DFT results

compound & symmetry & case & theory & density of states N(E) averaged over approximately E_F ± 0.4 eV [states/eV per atom] \\
\hline
Ti₆O₂N & P4₂/mnm & - & r²SCAN & 0.573 \\
SnGeSi & P-3m1 & neutral Si-on-Sn antisite defect, cell size N_atoms = 24 & WC & 0.182 \\
La2PtPdP2 & P-6m2 & S substituting for P (next to 3 Pd), 1 in 8 & HSE & 0.349 \\
MgPt₇ & Fm-3m & Pd substitutional on Pt (next to 12 Pt), 1 out of 28 & r²SCAN & 0.990 \\